DFT results

## bare TiN(100), tricarbonyl(trimethylenemethane)ruthenium adsorbed on a full inhibitor layer of butanoic acid (bound by nPrCOOH → C4H7O2* + ½ H2; 5.6 per nm²), 1.78 nm² cell
rev-vdW-DF2//r2SCAN+rVV10 results
remark: not checked against measurements; its electronic state is in doubt
molecular adsorption energy, E(surface + molecule) − E(surface) − E(molecule): -0.37 eV

## a-HfO2 (6.7 OH/nm²), Si3H8 adsorbed, 1.19 nm² of surface per supercell
ωB97M-V//r2SCAN+rVV10 results
remark: not checked against measurements; one patch of a glass that a learned potential made
molecular adsorption energy, E(surface + molecule) − E(surface) − E(molecule): -0.88 eV